Calculated properties

crystal  symmetry  system  functional  remark  result
amorphous InGaZnO4  -  O atom (bonded to 2 In and 1 Ga; 3.48 Å from the defect) at an O vacancy holding one H (charge -1; as H on metal; the missing O was bonded to 3 In and 1 Ga; nearest metals Ga at 1.5 Å, Zn at 1.9 Å, Ga at 2.2 Å, Zn at 3.2 Å and Ga at 3.3 Å)  r2SCAN  not checked against measurements; a learned potential made the glass; metals trap two of the electrons, and in HSE06 such forms are almost never as stable as charge +1; without the cell's charged background, about 0.2 eV higher per unit of positive charge; with the core hole its sign may differ  initial-state O 1s binding energy relative to the average for oxygen in the defect-free film -0.28 eV; initial-state oxygen 1s core-electron binding energy minus that of the same atom without the defect -0.13 eV
α-quartz SiO2  P3_221, no. 154  Hg atom occupying a Si lattice site, net spin 0 μB at charge 0 and 1 μB at charge -1, in a metastable form at charge 0  HSE06  a lower electronic state was found; such values missed their lab check  reorganization energy in charge state 0, from the optimized geometry of charge state -1 1.05 eV; S (q = 0, from the q = -1 geometry) 57; ħω_eff, charge state q = 0, along the 0/-1 configuration coordinate 13 meV; reorganization energy in charge state -1, from the optimized geometry of charge state 0 1.40 eV; S (q = -1, from the q = 0 geometry) 88; ħω_eff, charge state q = -1, along the 0/-1 configuration coordinate 13 meV